Computed values

Task: estimate the TPSS result for the lead titanium tin oxide PbTi₂SnO₆ in #123 (at 3 GPa) (remark: doubtful).
Answer: conduction-band effective mass 0.65 m₀

Q: What does r²SCAN+D4 give for Ga₂Al₂P₃As in #6 (uniaxial strain ε = +1.6% along [100])?
A: The conduction-band effective mass is 0.27 m₀.